Simulation summary

r²SCAN run on Co4Ir (121) surface in I4/m finished: surface energy = 2.2 J/m2
the Wannier-Mott model (on r2SCAN's masses and permittivity) run on zinc-blende ZnTe (remark: by the Wannier-Mott model) finished: theoretical binding energy of the exciton that the optical gap counts = 0.02 eV
r²SCAN run on ZrCd in P4/mmm finished: density = 7.84 g/cm³, energy above competing phases = -6 meV/atom, cohesive energy = 3.53 eV/atom, states at Fermi level = 0.58 per eV per atom
r²SCAN run on YPd5Se in P4/mmm finished: magnetic moment = 0.0 μB/atom